1. Ga1 In3 N7 Sc3 (R3m): GGA-PBEsol mean electron mass 0.33 electron masses
2. Cs2PtF2Br2 (Pmm2): HSE mean electron mass 1.15 electron masses
3. Na2 S3 Si1 (Cmc2_1): r²SCAN mean electron mass 0.78 electron masses
4. CaZrP2O8 (C2/m): GGA-PBEsol mean electron mass 1.52 electron masses
5. F6 Ge1 Hg1 (R-3): r2SCAN+rVV10 mean electron mass 0.54 electron masses
6. Cs1 Hg1 Rb1 Te1 (F-43m): AM05 (remark: doubtful) mean electron mass 0.32 electron masses
7. Ba1 Bi2 Na2 Sr1 (P-4m2): r2SCAN+D3(BJ) mean electron mass 0.16 electron masses
8. Au1 Cd1 Cu1 Si1 Te4 (I-4): r²SCAN mean electron mass 0.05 electron masses
9. Ag1 Ga4 In1 Se4 Te4 (P-42m): mTASK (remark: doubtful) mean electron mass 0.20 electron masses
10. As2 Cd1 Li2 Zn1 (R3m): r²SCAN mean electron mass 0.06 electron masses
11. InCuHfSe3 (Cmcm): r2SCAN-L mean electron mass 0.40 electron masses
12. NaAlS2 (I-4m2): r²SCAN (remark: doubtful) mean electron mass 0.29 electron masses